formula; system; functional; remark; result
SiH₃(NiPr₂) on the 2×1 reconstructed Si(100) surface terminated by one F per dimer atom; coverage 0.85 per nm², intact; rev-vdW-DF2//r2SCAN+rVV10; "not checked against measurements; at best metastable, as a reacted form is lower in r2SCAN+rVV10"; adsorption energy (negative if bound) -0.49 eV
Al(CH3CH(CH2)CH3)2Cl adsorbed on Al/Co-terminated CoAl(110); -; optB88-vdW//rev-vdW-DF2; "the same calculation in rev-vdW-DF2 missed its lab check; some starts fell apart, so it may be short-lived"; "adsorption energy (negative if bound) -2.11 eV; formation energy (against Al(s), CH4(g), HCl(g) and H2(g)) 1.66 eV"